| Compound | System | Theory | Remark | Result |
|---|---|---|---|---|
| amorphous oxide with a metal composition of In:Ga:Zn = 2:1:3 | O atom (of a hydroxyl; neighbours In at 2.16 Å (which has 6 O), Zn at 2.21 Å (5 O), In at 2.27 Å (6 O); H at 0.993 Å; 0.99 Å from the defect) at interstitial H (charge -1; as a hydroxyl; nearest metals Zn at 2.4 Å, Ga at 2.4 Å, In at 2.6 Å, In at 2.8 Å and Zn at 3.0 Å) | r²SCAN ΔSCF | a learned potential made the glass; metals trap two of the electrons, and in HSE06 such forms are almost never as stable as charge +1; without the cell's charged background, about 0.2 eV higher per unit of positive charge | oxygen 1s core-level binding energy minus its mean value in the film without defects 0.99 eV |
| hydroxylated monoclinic HfO2(-111), with 2.3 terminal OH and 2.3 bridging OH per nm² | reaction O-W(NtBu)2(NMe2)* + H2O → O-W(NtBu)2(OH)* + HNMe2 (co-reactant's ligand exchange; following O-H* + W(NtBu)2(NMe2)2 → O-W(NtBu)2(NMe2)* + HNMe2; the grafted W is bonded to two O of the surface), 1.31 nm² cell | HSE06-D3(BJ)//r²SCAN+rVV10 | r2SCAN+rVV10 missed its lab check on barriers; a higher saddle may lie on the way; the barrier may be largely the molecule's release from another site | E_a (relative to the adsorbed state) 2.15 eV; ΔE‡ measured from the infinitely separated reactants 0.93 eV; reverse barrier from the adsorbed products 1.82 eV |